{"formula": "monoclinic ordered Sc0.25Al0.75N", "sg": "Cm, monoclinic", "xc": "r2SCAN", "remark": "doubtful: it includes the strain energy of another functional's geometry", "ΔEf [eV atom⁻¹]": -1.66}
{"formula": "CdMn5S6", "sg": "C2/m", "xc": "MACE-MPA-0 (machine-learned potential)", "remark": "not the ground state", "ΔEf [eV atom⁻¹]": -0.50}
{"formula": "rhombohedral gallium aluminum nitride (Ga2AlN3)", "sg": "R3, rhombohedral", "xc": "SevenNet-l3i5 (machine-learned potential)", "ΔEf [eV atom⁻¹]": -0.82}
{"formula": "Re2SSe3", "sg": "P3m1", "xc": "LDA", "remark": "doubtful: it includes the strain energy of another functional's geometry", "ΔEf [eV atom⁻¹]": -0.22}
{"formula": "trigonal intermetallic Au3InSn4", "sg": "P-3m1, trigonal", "xc": "PBE", "remark": "doubtful: it includes the strain energy of another functional's geometry", "ΔEf [eV atom⁻¹]": -0.11}
{"formula": "monoclinic As5Ga3In3Sb", "sg": "Pm, monoclinic", "xc": "r2SCAN", "remark": "doubtful: it includes the strain energy of another functional's geometry", "ΔEf [eV atom⁻¹]": -0.35}
{"formula": "trigonal hafnium tantalum carbide (Hf3Ta3C4)", "sg": "P3m1, trigonal", "xc": "PBE", "remark": "doubtful: it includes the strain energy of another functional's geometry", "ΔEf [eV atom⁻¹]": -0.58}
{"formula": "tetragonal ordered RbCl0.8I0.2", "sg": "P4/mmm, tetragonal", "xc": "r2SCAN", "remark": "doubtful: it includes the strain energy of another functional's geometry", "ΔEf [eV atom⁻¹]": -2.02}